Computed values

Q: What does BLYP give for InMn2LiTe4 [I-42m, tetragonal]?
A: The largest local magnetic moment (spin contribution) is 4.075 μ_B.

Task: estimate the PBE+D3(BJ) result for the (0001) surface of alpha-quartz SiO2 [P3221] (11.0 Å film) (remark: doubtful: it includes the strain energy of another functional's geometry).
Answer: E_surf 2.24 J/m2
Experimentally, SiO2 (quartz, P3121) has a mean surface energy of 0.78 J/m² (powder).

Q: What does PBEsol give for Ga substituting for Al in TaOs2Al [Fm-3m] (1 in 8)?
A: The mean density of states in a window of roughly ±0.4 eV centred on E_F is 0.069 states/eV per atom.

Task: estimate the PBE result for Sc2InN3 (10-10) [P-3m1, trigonal] (5.6 Å thin film).
Answer: WF 2.86 eV